At the PBEsol ΔSCF on r2SCAN geometries level, a Zr atom (bonded to 6 O at 2.10 to 2.41 Å and 1 C at 2.17 Å; bonded to the added C; 2.7 Å into the orthorhombic Hf0.5Zr0.5O2 from the electrode's outer plane that the polarization points away from) at C on O's site (1.4 Å outside the electrode's outer plane that the polarization points away from) in a stack of orthorhombic Hf0.5Zr0.5O2 between TiN(111) electrodes with 5.6 more O per nm² (remark: atoms' shifts narrowly missed their lab check; one small model of the interface; the oxide has a head-to-head domain wall; a final state screened by an electron from the metal, up to 1 eV under the poorly screened one; the oxide's binding energies are probably too high) shows a difference of the Zr 3d binding energy from that of gaseous ZrF4 (the solid's counted from the Fermi level, and the gas's from the vacuum level) of -9.52 eV. At the ωB97M-V//ωB97X-D3(BJ) level, In(OSiH3)⁻(g) → In⁻(g) + SiH3O(g) (remark: not checked against measurements; an atom's spin-orbit lowering may be too small) shows a dissociation energy at 0 K of 4.46 eV. According to HISS, H interstitial near the interface of SiO2 and Si0.75Ge0.25(001) strained to Si (5.4 Å from interface 1 in a-SiO2, bonded to 1 O for q = +1 and to 1 Si for q = -1) (remark: one site in one model; its depth differs with its charge; the same calculation in HSE06 missed its lab check) has a transition level above valence band of Si0.75Ge0.25 (+1/-1) of 0.75 eV. According to transition-state theory on r2SCAN-D4//PBE0-D3(BJ), the gas-phase reaction P(OMe)3 → PH(OMe)2 + HCHO (remark: not checked against measurements) has a log10 of the high-pressure rate constant in s⁻¹ (200 °C) of -14.8, a log10 of the high-pressure rate constant in s⁻¹ (300 °C) of -10.0 and a log10 of the high-pressure rate constant in s⁻¹ (400 °C) of -6.6.